Computed values

## LiFeGeO₄ (Pnma, #62)
r2SCAN+U results
mass density: 4.50 g/cm^3
decomposition energy ΔE_d (compound minus competing phases): 17 meV per atom